| Formula | Symmetry | Theory | States at the Fermi level [per eV per atom] |
|---|---|---|---|
| intermetallic MgRhPdZn | F-43m, #216 | r2SCAN | 0.29 |
| cesium osmium phosphide Cs2OsP2 | Ibam, #72 | r²SCAN+rVV10 | 0.57 |
| La2Ni4CuGe3 | P-4m2 | r2SCAN | 0.67 |
| intermetallic Ca2Zn7Ga | P-4m2, #115 | r2SCAN | 0.39 |
| YbGeTe3 | P-31m, #162 | r²SCAN+rVV10 | 0.87 |
| intermetallic NiAu3Bi8 | R-3, #148 | r²SCAN+rVV10 | 0.53 |
| scandium tungsten gallium carbide Sc2W4Ga3C3 | C2/c, #15 | r2SCAN | 0.42 |
| intermetallic IrPd3Pt4 | I4/mmm, #139 | r2SCAN | 1.55 |
| neodymium copper germanide Nd3Cu4Ge4 | Immm, #71 | r2SCAN | 0.21 |
| intermetallic U2OsAl3 | P63/mmc, #194 | r2SCAN | 0.83 |
| intermetallic Li4Eu3Bi4 | Immm, #71 | r²SCAN+rVV10 | 0.34 |
| intermetallic Ca5Al | Cmmm, #65 | r2SCAN | 0.75 |
| yttrium platinum germanide YPt4Ge12 | Im-3, #204 | r2SCAN | 0.52 |
| intermetallic AgAuIn2 | Amm2, #38 | r2SCAN | 0.30 |
| Mg3ZrRh4 | P4/mmm | r2SCAN | 0.36 |
| intermetallic Zr2VMo3 | R-3m, #166 | r2SCAN | 0.71 |